{"formula": "double perovskite Sr2NdTaO6", "case": "self-trapped hole (STH)", "xc": "r²SCAN", "polaron binding energy [eV]": 0.74, "level energy relative to the VBM (E − E_VBM) [eV]": 2.02, "structural distortion energy ΔE_dist [eV]": 1.28}
{"formula": "MgSnSb2", "sg": "I-42d", "case": "small electron polaron", "xc": "r2SCAN+rVV10", "remark": "no self-trapped carrier was found", "polaron binding energy [eV]": 0.00}
{"formula": "BeAs2", "sg": "C2/c", "case": "small electron polaron", "xc": "r²SCAN", "remark": "no self-trapped carrier was found", "polaron binding energy [eV]": 0.00}
{"formula": "BaPdTe", "sg": "I41md", "case": "small electron polaron", "xc": "r2SCAN+rVV10", "remark": "no self-trapped carrier was found", "polaron binding energy [eV]": 0.00}